First-principles data

bare TiN(100) surface, reaction MoO2Cl2 → MoO2Cl* + Cl* at a full inhibitor layer of p-toluidine (bound by toluidine → C7H8N* + ½ H2; 5.6 per nm²), 1.78 nm² periodic slab, gas held at 10 Pa / transition-state theory on optB88-vdW//r2SCAN+rVV10 (remark: not checked against measurements; from a constrained structure, not a true saddle; the inhibitors move aside, over an unknown barrier; with estimated vibrations) / Arrhenius activation energy for reaction from the adsorbed state (400 °C): 4.15 eV / log10 of the rate constant from the adsorbed state in s⁻¹ at 400 °C: -20.6 / log10 of the reactive sticking probability at 400 °C: -33.7
methylated amorphous SiO2 (a model of SiOCH), with 2.8 Si-CH3 and 1.4 OH per nm², carrying the product of O-H* + Ru(EtCp)(NC4H4) → O-Ru(EtCp)* + pyrrole, reaction Ru(EtCp)* + H2 → RuH* + EtCpH, 1.45 nm² periodic slab, gas held at 10 Pa / transition-state theory on HSE06-D3(BJ)//r2SCAN+rVV10 (remark: not checked against measurements; from a constrained structure, not a true saddle; one patch of a glass that a learned potential made; the adsorbed and transition states count from slightly different forms of the surface; the reference surface relaxed to a lower form; the slab may have a lower form; with estimated vibrations) / Arrhenius activation energy for reaction from the adsorbed state (250 °C): 1.13 eV / log10 of the rate constant from the adsorbed state in s⁻¹ at 250 °C: 2.1